Computed values

At the r²SCAN level, Ga1 Ir2 Mg8 (C2/m) shows a mean Bader charge (Mg) of 1.48 e, a mean Bader charge (Ir) of -4.52 e and a mean Bader charge (Ga) of -2.81 e. At the r²SCAN level, Ir1 K3 Li1 O4 (C2/c) shows a volume of 16 Å³/atom. According to r2SCAN+SOC, As1 Cs1 H1 Na1 (P3m1) has a valence spin splitting of 0.00 meV, a conduction spin splitting of 0.00 meV and a conduction spin splitting coefficient α of 0.13 eV Å. According to r²SCAN, Ge4 In2 Rh4 Sr1 (I-42m) has an interband ε2 (0.5 eV) of 10, an interband ε2 (0.75 eV) of 10, an interband ε2 (1 eV) of 15, an interband ε2 (1.25 eV) of 17, an interband ε2 (1.5 eV) of 16 and an interband ε2 (2 eV) of 26.